Calculated properties

## EuHCl [P4/nmm, #129]
WC results
largest local magnetic moment (spin contribution): 6.761 μ_B

## Ca2Eu2As2O [I4/mmm, #139], 1/1 superlattice
PBEsol+U results
largest local magnetic moment (spin contribution): 6.742 μ_B